Crystal; Symmetry; Case; Theory; Result
VMoW2Te8; P3m1; -0.75% biaxial strain in the (0001) plane; PBEsol+DMFT; "long-time d-shell moment in the paramagnet (maximum over sites) 0.768 Bohr magnetons; max. instantaneous d moment 2.010 Bohr magnetons; quasiparticle mass renormalization 1.724"
Rh2Co3PtAl2; Pmmm; -; PBEsol+DMFT; "long-time d-shell moment in the paramagnet (maximum over sites) 0.972 Bohr magnetons; max. instantaneous d moment 1.669 Bohr magnetons; quasiparticle mass renormalization 2.219"
IrCo8; I4/mmm; at 4 GPa; PBEsol+DMFT; "long-time d-shell moment in the paramagnet (maximum over sites) 0.553 Bohr magnetons; max. instantaneous d moment 1.571 Bohr magnetons; quasiparticle mass renormalization 1.859"
Ni4PtFe; C2/m; +5.4% shear strain between [001] and [010]; PBEsol+DMFT; "long-time d-shell moment in the paramagnet (maximum over sites) 2.592 Bohr magnetons; max. instantaneous d moment 2.805 Bohr magnetons"
Ga2CuPd4Mn; P4/mmm; at 6 GPa; PBEsol+DMFT; "long-time d-shell moment in the paramagnet (maximum over sites) 3.846 Bohr magnetons; max. instantaneous d moment 3.950 Bohr magnetons"
VMnSe3; P21/m; +2.25% biaxial strain in the (001) plane, other dimensions held; PBEsol+DMFT; "long-time d-shell moment in the paramagnet (maximum over sites) 3.851 Bohr magnetons; max. instantaneous d moment 3.979 Bohr magnetons"
Au3AgNi2Cr2; Fmmm; on the lattice of Cr2Pd2AgAu3; PBEsol+DMFT; "long-time d-shell moment in the paramagnet (maximum over sites) 4.489 Bohr magnetons; max. instantaneous d moment 4.552 Bohr magnetons"
VMnIrNi; Pmmm; -; PBEsol+DMFT; "long-time d-shell moment in the paramagnet (maximum over sites) 1.446 Bohr magnetons; max. instantaneous d moment 2.443 Bohr magnetons; quasiparticle mass renormalization 2.530"
C10H14FeN4O12; P-1; at 4 GPa; PBEsol+DMFT; "long-time d-shell moment in the paramagnet (maximum over sites) 3.848 Bohr magnetons; max. instantaneous d moment 3.873 Bohr magnetons"
Nb3B2; P4/mbm; -; PBEsol+DMFT; "long-time d-shell moment in the paramagnet (maximum over sites) 0.000 Bohr magnetons; max. instantaneous d moment 1.693 Bohr magnetons; quasiparticle mass renormalization 1.070"
PdMn3; P-4m2; -; PBEsol+DMFT; "long-time d-shell moment in the paramagnet (maximum over sites) 3.309 Bohr magnetons; max. instantaneous d moment 3.522 Bohr magnetons"
Zn3NiBa2Si2; P3m1; -; PBEsol+DMFT; "long-time d-shell moment in the paramagnet (maximum over sites) 0.055 Bohr magnetons; max. instantaneous d moment 0.906 Bohr magnetons; quasiparticle mass renormalization 1.044"
NiBa2O2F2; I4/mmm; -; PBEsol+DMFT; "long-time d-shell moment in the paramagnet (maximum over sites) 1.840 Bohr magnetons; max. instantaneous d moment 1.885 Bohr magnetons"
WNb2ZrC4; C2/m; -; PBEsol+DMFT; "long-time d-shell moment in the paramagnet (maximum over sites) 0.063 Bohr magnetons; max. instantaneous d moment 1.655 Bohr magnetons; quasiparticle mass renormalization 1.030"
TiFeCo4; F-43m; -; PBEsol+DMFT; "long-time d-shell moment in the paramagnet (maximum over sites) 2.578 Bohr magnetons; max. instantaneous d moment 2.785 Bohr magnetons"
NiSmSi; I41md; -; PBEsol+DMFT; "long-time d-shell moment in the paramagnet (maximum over sites) 0.062 Bohr magnetons; max. instantaneous d moment 1.003 Bohr magnetons; quasiparticle mass renormalization 1.116"